{"compound": "reaction Rh(CH2CHCHCH2)(Cp)* + O* → Rh(CH2CHCHCH)(Cp)* + OH* on Rh(111) precovered with 10.2 O per nm²", "system": "supercell area of 1.57 nm²", "method": "harmonic transition-state theory on optB88-vdW//rev-vdW-DF2", "remark": "the same calculation in rev-vdW-DF2 missed its lab check on clean surfaces' barriers; an adsorbate's ring lies on the surface, and has nearly left its metal; only an estimate, as no saddle converged; may be too fast, as any rise to the separated fragments isn't counted", "log10 of the forward rate constant in s⁻¹ (200 °C, per site at unit coverages)": 0.9, "log10 of the forward rate constant in s⁻¹ (300 °C, per site at unit coverages)": 3.5, "log10 of the forward rate constant in s⁻¹ (400 °C, per site at unit coverages)": 5.2}